Computed values

At the GGA-PBEsol level, HfZr2TiSe8 in R3m shows an atomic volume of 20.6 Å3/atom.
According to GGA-PBE, B1 yttrium monoselenide has an average DOS within approximately ±0.2 eV of the Fermi level of 0.522 states/eV per atom, an average Fermi velocity of 8.096 10⁵ m/s, a G_Hill of 30.25 GPa, a Young's modulus E in the Hill approximation of 80.45 GPa, an elastic constant C11 of 191.1 GPa and an elastic constant C12 of 22.67 GPa.
According to GW (G0W0@PBE), InScN2 in P3m1 (in the InAlN2 lattice) has a calculated Eg of 2.72 eV.
At the DFT-LDA level, Fe2RuNi in P2/m (in the Fe2CoNi lattice) shows an average DOS within approximately ±0.2 eV of the Fermi level of 1.406 states/eV per atom, an average Fermi velocity of 2.894 10⁵ m/s, a spin polarisation near the Fermi level of 1.72 % and a maximum spin magnetic moment on a single atom of 1.219 μB.